Simulation summary

Formula	Case	Method	Remark	Result
isolated slab with 8 metal-atom layers built from bulk ferroelectric Pca21 ZrO₂ in the (011) orientation	P ∥ c, 1 H₂O(ads) per face, 38 Å² cell	one-shot HSE06 on r2SCAN+rVV10 orbitals and geometries	this method missed its lab check; it may have no barrier to the lower form; sensitive to the arrangement of H; only metastable; the k-mesh can miss a band edge	ionization energy (IE) from the bulk VBM at the face with positive polarization charge 6.67 eV; E_vac − E_VBM(bulk) at the negative polar surface 8.60 eV
a free-standing (112) film of 10 cation layers cut from tetragonal (P42/nmc) HfO2	indexed on a 3.6 × 3.6 × 5.2 Å cell, bare	one-shot HSE06 on r2SCAN+rVV10 orbitals and geometries	not checked against measurements; the film left that phase as it relaxed, and what it became depends on the search; the k-mesh can miss a band edge	IP (average of both sides) 6.61 eV; EA (average of both surfaces) 1.38 eV; theoretical E_g (counting any surface states) 5.23 eV
a free-standing (101) film of 5 cation layers cut from tetragonal (P42/nmc) Hf0.5Zr0.5O2	indexed on a 3.6 × 3.6 × 5.2 Å cell, Hf and Zr in alternate planes, 1×2 cell, bare	r2SCAN+rVV10	not checked against measurements; the k-mesh can miss a band edge	ionisation energy I measured to the upper of the slab's two vacuum levels 7.30 eV; ionization potential (IP) at the face with the lower vacuum level 7.26 eV; electron affinity χ on the side with the higher vacuum level 2.72 eV; electron affinity (E_vac − E_C), lower-E_vac surface 2.68 eV; theoretical E_g (counting any surface states) 4.58 eV